DFT results

- Sr4Li3AgTe4F4 (space group I-42m): RS-DDH calculated VBM–CBM gap 3.67 eV
- SnO (tin monoxide) (space group Pca2₁): revTPSS calculated VBM–CBM gap 1.54 eV; vs experiment: SnO (P4/nmm): band gap 0.7 eV (indirect, optical absorption)
- PtSe₂Br₂ (space group C2/m): evGW0@r2SCAN calculated VBM–CBM gap 1.70 eV
- MgRuGa, film, in (100) orientation,, approximately 10 Å thick, indexed in the ordered unit cell, with Zn on the outermost Ga sites: HISS calculated VBM–CBM gap 0.00 eV
- HgSbAs(112̄0) (space group R3m), slab thickness = 7.8 Å: HSE06 calculated VBM–CBM gap 1.21 eV
- PdPS (palladium phosphide sulfide) (space group Pbcn): LDA calculated VBM–CBM gap 1.00 eV; vs experiment: optical gap 1.38 eV (single crystal, 298 K, optical transmission)
- Hf2CuGe2 (space group C2/m), (010) surface, 5.7 Å film: PBEsol calculated VBM–CBM gap 0.00 eV
- beta-molybdenum digermanide: r2SCAN+SOC calculated VBM–CBM gap 0.00 eV; vs experiment: MoGe2 (phase not stated): band gap 0 eV (metallic, no gap)
- Ag₂HfCl₆ (space group P3̄1m): HSE06+D3 calculated VBM–CBM gap 4.06 eV
- Mg₂Cd₃S₄Te(112̄0) (space group R3m), slab thickness = 4.2 Å: r²SCAN calculated VBM–CBM gap 2.75 eV
- PtCu₃Zn(001) (space group C2/m), slab thickness = 16.5 Å: r²SCAN calculated VBM–CBM gap 0.00 eV
- ZrTiCu (space group I4mm): PBEsol calculated VBM–CBM gap 0.00 eV
- ThCu2P2 (space group P-3m1), (11-20) surface, 4.0 Å film: HSE06 calculated VBM–CBM gap 1.03 eV
- Pb₄GeTe₅(110) (space group I4), slab thickness = 14.2 Å: AM05 calculated VBM–CBM gap 1.16 eV
- V₄Ru₄Ir₅(100) (space group I4/m), slab thickness = 4.8 Å: PBEsol calculated VBM–CBM gap 0.00 eV
- Pd₄BiAs₃ (space group Imm2): TM calculated VBM–CBM gap 0.00 eV
- Ni₂SiO₄ (nickel orthosilicate) (space group Fd3̄m): HSE06 calculated VBM–CBM gap 4.62 eV
- SrWGaO₅(010) (space group C2/c), slab thickness = 9.1 Å: HISS calculated VBM–CBM gap 3.10 eV
- CsO₂Cl(100) (space group Cmcm), slab thickness = 12.9 Å: PBEsol+D3 calculated VBM–CBM gap 2.40 eV
- Mo₈Rh₄AlNi₃ (space group I4/mmm): HSE06 calculated VBM–CBM gap 0.00 eV
- Ti₆In₂N(101̄0) (space group P3̄m1), slab thickness = 10.2 Å: HSE06 calculated VBM–CBM gap 0.00 eV
- Sr₂Cu₂HfSe₅ (space group C2/m): HISS+SOC calculated VBM–CBM gap 1.01 eV
- PdTeI₂ (space group P2₁/m): rev-vdW-DF2 calculated VBM–CBM gap 0.00 eV
- Pb3Zn2S2Te3 (space group Cm), (010) surface, 8.2 Å film: HSE06 calculated VBM–CBM gap 1.61 eV